Calculated properties

r2SCAN run on La3InAl (Cmcm) finished: net spin moment = 0.00 μ_B/atom